Simulation summary

Al₇BSb₈ (space group Imm2)
functional: HSE06 hybrid DFT
mean distance from B to its 4 nearest neighbours: 2.389 Å

In₂GaB₇N₁₀ (space group P1)
functional: r2SCAN meta-GGA
mean distance from B to its 4 nearest neighbours: 1.634 Å